tetragonal neptunium antimonide (NpSb) (space group P4/mmm) by r2SCAN+rVV10 -> imaginary dielectric function ε2 (interband only) at 3 eV 14, imaginary dielectric function ε2 (interband only) at 5 eV 10
DyIr2Si2 (space group P4/nmm) by r²SCAN -> imaginary dielectric function ε2 (interband only) at 3 eV 10, imaginary dielectric function ε2 (interband only) at 5 eV 8.8
orthorhombic intermetallic V3Fe5 (space group Cmmm) by r²SCAN -> imaginary dielectric function ε2 (interband only) at 3 eV 25, imaginary dielectric function ε2 (interband only) at 5 eV 8.1
Sc4In (space group I4/mmm) by r²SCAN -> imaginary dielectric function ε2 (interband only) at 0.5 eV 68, imaginary dielectric function ε2 (interband only) at 0.75 eV 42, imaginary dielectric function ε2 (interband only) at 1 eV 28, imaginary dielectric function ε2 (interband only) at 1.25 eV 22, imaginary dielectric function ε2 (interband only) at 1.5 eV 19, imaginary dielectric function ε2 (interband only) at 2 eV 14
NbV2Mo (space group P4/mmm) by r²SCAN -> imaginary dielectric function ε2 (interband only) at 3 eV 22, imaginary dielectric function ε2 (interband only) at 5 eV 15
Y8Pt3Te4S (space group R-3m) by r2SCAN+rVV10 -> imaginary dielectric function ε2 (interband only) at 3 eV 8.2, imaginary dielectric function ε2 (interband only) at 5 eV 8.4
Mg4PtGa3 (space group Pmm2) by r²SCAN -> imaginary dielectric function ε2 (interband only) at 3 eV 15, imaginary dielectric function ε2 (interband only) at 5 eV 4.3
orthorhombic PdIr2Mg3Y2La (space group Amm2) by r²SCAN -> imaginary dielectric function ε2 (interband only) at 0.5 eV 73, imaginary dielectric function ε2 (interband only) at 0.75 eV 56, imaginary dielectric function ε2 (interband only) at 1 eV 41, imaginary dielectric function ε2 (interband only) at 1.25 eV 31, imaginary dielectric function ε2 (interband only) at 1.5 eV 25, imaginary dielectric function ε2 (interband only) at 2 eV 18
PdCu5Zn4 (space group C2/m) by r²SCAN -> imaginary dielectric function ε2 (interband only) at 0.5 eV 66, imaginary dielectric function ε2 (interband only) at 0.75 eV 32, imaginary dielectric function ε2 (interband only) at 1 eV 19, imaginary dielectric function ε2 (interband only) at 1.25 eV 11, imaginary dielectric function ε2 (interband only) at 1.5 eV 5.7, imaginary dielectric function ε2 (interband only) at 2 eV 5.4
hexagonal intermetallic MgZn3 (space group P6_3/mmc) by r²SCAN -> imaginary dielectric function ε2 (interband only) at 0.5 eV 93, imaginary dielectric function ε2 (interband only) at 0.75 eV 68, imaginary dielectric function ε2 (interband only) at 1 eV 81, imaginary dielectric function ε2 (interband only) at 1.25 eV 83, imaginary dielectric function ε2 (interband only) at 1.5 eV 72, imaginary dielectric function ε2 (interband only) at 2 eV 26
orthorhombic intermetallic Ca3MgIn2 (space group Cmmm) by r²SCAN -> imaginary dielectric function ε2 (interband only) at 3 eV 7.0, imaginary dielectric function ε2 (interband only) at 5 eV 2.9
tetragonal intermetallic Sr4ZnIn3 (space group P4/mmm) by r²SCAN -> imaginary dielectric function ε2 (interband only) at 0.5 eV 56, imaginary dielectric function ε2 (interband only) at 0.75 eV 20, imaginary dielectric function ε2 (interband only) at 1 eV 17, imaginary dielectric function ε2 (interband only) at 1.25 eV 15, imaginary dielectric function ε2 (interband only) at 1.5 eV 15, imaginary dielectric function ε2 (interband only) at 2 eV 11
tetragonal Ru5Ta2B2As (space group P4/mbm) by r²SCAN -> imaginary dielectric function ε2 (interband only) at 0.5 eV 17, imaginary dielectric function ε2 (interband only) at 0.75 eV 9.1, imaginary dielectric function ε2 (interband only) at 1 eV 23, imaginary dielectric function ε2 (interband only) at 1.25 eV 19, imaginary dielectric function ε2 (interband only) at 1.5 eV 22, imaginary dielectric function ε2 (interband only) at 2 eV 26
orthorhombic intermetallic Ti3Ru4Al (space group Pmmm) by r²SCAN -> imaginary dielectric function ε2 (interband only) at 3 eV 29, imaginary dielectric function ε2 (interband only) at 5 eV 14
monoclinic calcium gold germanide (CaAu4Ge2) (space group C2/m) by r²SCAN -> imaginary dielectric function ε2 (interband only) at 0.5 eV 23, imaginary dielectric function ε2 (interband only) at 0.75 eV 30, imaginary dielectric function ε2 (interband only) at 1 eV 34, imaginary dielectric function ε2 (interband only) at 1.25 eV 33, imaginary dielectric function ε2 (interband only) at 1.5 eV 32, imaginary dielectric function ε2 (interband only) at 2 eV 25
Ba2NiIr3Sn4 (space group P-4m2) by r²SCAN -> imaginary dielectric function ε2 (interband only) at 3 eV 7.0, imaginary dielectric function ε2 (interband only) at 5 eV 7.7
CrRhO4 (space group I41md) by r2SCAN+U -> imaginary dielectric function ε2 (interband only) at 3 eV 5.9, imaginary dielectric function ε2 (interband only) at 5 eV 8.4
tetragonal intermetallic La2ZnAl7 (space group P-4m2) by r²SCAN -> imaginary dielectric function ε2 (interband only) at 3 eV 19, imaginary dielectric function ε2 (interband only) at 5 eV 7.1
tetragonal intermetallic Mg6PtZn (space group I4/mmm) by r²SCAN -> imaginary dielectric function ε2 (interband only) at 0.5 eV 87, imaginary dielectric function ε2 (interband only) at 0.75 eV 46, imaginary dielectric function ε2 (interband only) at 1 eV 49, imaginary dielectric function ε2 (interband only) at 1.25 eV 47, imaginary dielectric function ε2 (interband only) at 1.5 eV 34, imaginary dielectric function ε2 (interband only) at 2 eV 16
tetragonal scandium hafnium phosphide (ScHfP2) (space group I4_1/amd) by r²SCAN -> imaginary dielectric function ε2 (interband only) at 0.5 eV 25, imaginary dielectric function ε2 (interband only) at 0.75 eV 9.2, imaginary dielectric function ε2 (interband only) at 1 eV 6.6, imaginary dielectric function ε2 (interband only) at 1.25 eV 6.1, imaginary dielectric function ε2 (interband only) at 1.5 eV 6.2, imaginary dielectric function ε2 (interband only) at 2 eV 7.1
β1-Mg3Nd by r²SCAN -> imaginary dielectric function ε2 (interband only) at 3 eV 12, imaginary dielectric function ε2 (interband only) at 5 eV 4.7
Ba3Pt2Au (space group Cmmm) by r²SCAN -> imaginary dielectric function ε2 (interband only) at 3 eV 13, imaginary dielectric function ε2 (interband only) at 5 eV 6.3
orthorhombic zirconium rhodium carbide (Zr4RhC2) (space group Cmcm) by r²SCAN -> imaginary dielectric function ε2 (interband only) at 0.5 eV 82, imaginary dielectric function ε2 (interband only) at 0.75 eV 58, imaginary dielectric function ε2 (interband only) at 1 eV 34, imaginary dielectric function ε2 (interband only) at 1.25 eV 26, imaginary dielectric function ε2 (interband only) at 1.5 eV 22, imaginary dielectric function ε2 (interband only) at 2 eV 15
trigonal Pa2AsON (space group P3m1) by r²SCAN -> imaginary dielectric function ε2 (interband only) at 0.5 eV 34, imaginary dielectric function ε2 (interband only) at 0.75 eV 22, imaginary dielectric function ε2 (interband only) at 1 eV 22, imaginary dielectric function ε2 (interband only) at 1.25 eV 13, imaginary dielectric function ε2 (interband only) at 1.5 eV 4.5, imaginary dielectric function ε2 (interband only) at 2 eV 5.5